Calculated properties

| Formula | Symmetry | System | Functional | Result |
|---|---|---|---|---|
| Ga<sub>4</sub>Mn<sub>2</sub>Y(101) slab | I4/mmm, No. 139 | 8.0-Å-thick slab | r2SCAN meta-GGA | average nearest-neighbor distance 2.630 angstrom; slab thickness d between the centres of the outermost atoms 6.711 angstrom; min. internuclear distance 2.467 angstrom |
| CuTiGeSi(100) slab | P4/nmm, No. 129 | 5.4-Å-thick slab | r2SCAN meta-GGA | calculated energy gap 0.00 eV |
| MoTi<sub>4</sub>(100) slab | P2<sub>1</sub>/m, No. 11 | 8.9-Å-thick slab | r2SCAN+SOC | vacuum work function 3.81 eV |
| Hf<sub>3</sub>P | I-4, No. 82 | titanium atom occupying a hafnium lattice site (14-fold site), 8.33% Ti substitution | r2SCAN meta-GGA | mean density of states in a window of roughly ±0.4 eV centred on E<sub>F</sub> 0.635 states/eV per atom |
| Au<sub>4</sub>MgCa<sub>2</sub>Sr(10-10) slab | R-3m, No. 166 | 4.3-Å-thick slab | r2SCAN meta-GGA | surface energy per unit area 0.72 J/m² |
| NiAs-type ScTe(11-20) slab | - | 18.2-Å-thick slab | r2SCAN meta-GGA | vacuum work function 3.38 eV |
| TiHf<sub>2</sub>N<sub>2</sub> | C2/m, No. 12 | carbon atom occupying a nitrogen lattice site (next to 5 Hf and 1 Ti), 1-in-12 replacement | HSE06 hybrid DFT | mean density of states in a window of roughly ±0.4 eV centred on E<sub>F</sub> 0.303 states/eV per atom |
| ZrLiCsF<sub>6</sub>(11-20) slab | P312, No. 149 | 8.2-Å-thick slab | PET-MAD-S 1.6 (machine-learned potential) | surface energy per unit area 0.62 J/m² |
| Co<sub>4</sub>LaB<sub>4</sub>(001) slab | P4<sub>2</sub>/n, No. 86 | 5.6-Å-thick slab | HSE06 hybrid DFT | vacuum work function 3.84 eV |
| Cd<sub>4</sub>NaAs<sub>3</sub>(11-20) slab | R-3m, No. 166 | 11.1-Å-thick slab | HSE06 hybrid DFT | calculated direct gap E<sub>g</sub>,dir 0.246 eV |
| Pd<sub>6</sub>YSb<sub>4</sub> | P-6m2, No. 187 | - | r2SCAN meta-GGA | lattice constant a 7.708 angstrom; lattice constant c 4.157 angstrom |
| Ti2ZrMoC4 | R3m | Sc substituting for Zr, 1 in 4 | r2SCAN meta-GGA | mean density of states in a window of roughly ±0.4 eV centred on E<sub>F</sub> 0.240 states/eV per atom |
| ordered Cd<sub>0.25</sub>Zn<sub>0.75</sub>Se | Pmm2, No. 25 | indium atom occupying a zinc lattice site (site 2 of 2), 1-in-12 replacement | PET-OMat-S (machine-learned potential) | energy of substitution 0.84 eV |
| BaSb<sub>3</sub> | C2/m, No. 12 | tin atom occupying an antimony lattice site (3-fold site), 1-in-24 replacement | TM | mean density of states in a window of roughly ±0.4 eV centred on E<sub>F</sub> 0.185 states/eV per atom |
| Sn<sub>3</sub>Si<sub>4</sub>C<sub>3</sub> | Cm, No. 8 | - | PET-MAD-S 1.6 (machine-learned potential) | bulk modulus 112 GPa |
| PtGeSb | P21/c | (010) surface, 6.4 Å film | HSE06 hybrid DFT | calculated energy gap 0.23 eV |
| CeCs<sub>2</sub>Cl<sub>6</sub>(0001) slab | P-3m1, No. 164 | 18.0-Å-thick slab | DFT (PBEsol) | ionisation energy 6.94 eV |
| ordered Hg<sub>0.8</sub>Zn<sub>0.2</sub>Se<sub>0.4</sub>Te<sub>0.6</sub> | Imm2, No. 44 | neutral native selenium interstitial, 30 atoms per supercell | MS0 | calculated highest occupied to lowest unoccupied eigenvalue gap 0.000 eV |
| layered perovskite RuSr<sub>2</sub>O<sub>4</sub> | I4/mmm, No. 139 | - | PBEsol+DMFT | max. long-lived d moment (PM state) 0.846 μB; largest unscreened (instantaneous) d-shell local moment 1.734 μB |
| W<sub>4</sub>VNb<sub>5</sub> | P4/mmm, No. 123 | - | SevenNet-0 (machine-learned potential) | heat of formation -0.10 eV atom⁻¹ |
| ordered Ba<sub>2</sub>Sr<sub>0.25</sub>Ca<sub>0.75</sub>NBi | I4/mmm, No. 139 | - | DFT (PBEsol) | volume per atom 30.1 Å^3/atom |
| RuZn4 | I4/m | - | PBEsol+DMFT | max. long-lived d moment (PM state) 0.167 μB; largest unscreened (instantaneous) d-shell local moment 1.334 μB; quasiparticle mass enhancement factor m*/m<sub>b</sub> 1.190 |
| BiCa<sub>4</sub>Te<sub>2</sub>Br(100) slab | I4/mmm, No. 139 | 6.3-Å-thick slab | rev-vdW-DF2 | ionisation energy 4.62 eV |
| Al<sub>2</sub>InSc<sub>3</sub>N<sub>6</sub> | Pmmm, No. 47 | neutral native nitrogen interstitial, 48 atoms per supercell | DFT (PBEsol) | net spin magnetization integrated over the cell 1 μB; maximum site-projected spin moment 0.175 μB |
| CuNi<sub>2</sub>Mn(100) slab | I4/mmm, No. 139 | 5.4-Å-thick slab | PBEsol+DMFT | calculated energy gap 0.00 eV |
| Al<sub>6</sub>Ga<sub>2</sub>Fe(10-10) slab | P-62m, No. 189 | 12.1-Å-thick slab | r2SCAN meta-GGA | mean density of states in a window of roughly ±0.2 eV centred on E<sub>F</sub> 0.291 states/eV per atom; spin polarization near the Fermi level 7.17 %; maximum site-projected spin moment 1.305 μB |
| Zr2PdAl | P4/mmm | - | r2SCAN+D3(BJ) | volume per atom 18.2 Å^3/atom |
| NiAs-type TiSe | P63/mmc | - | r2SCAN+D3(BJ) | mean density of states in a window of roughly ±0.4 eV centred on E<sub>F</sub> 0.672 states/eV per atom |
| V<sub>2</sub>TiHf<sub>2</sub>N<sub>5</sub> | R3m, No. 160 | carbon atom occupying a nitrogen lattice site (site 1 of 5), 1-in-20 replacement | PBEsol+DMFT | max. long-lived d moment (PM state) 1.265 μB; largest unscreened (instantaneous) d-shell local moment 2.125 μB |
| Ti<sub>5</sub>O<sub>2</sub>(001) slab | C2/c, No. 15 | 13.4-Å-thick slab | r2SCAN meta-GGA | surface energy per unit area 2.23 J/m² |
| MnGa2O4 | I-4 | neutral O vacancy, 35-atom cell, from the pure elements | r2SCAN meta-GGA | formation energy 4.18 eV |
| Sn<sub>3</sub>AgRh<sub>4</sub>La<sub>2</sub> | C222, No. 21 | antimony atom occupying a tin lattice site (8-fold site), 1-in-9 replacement | r2SCAN meta-GGA | energy of substitution -0.30 eV |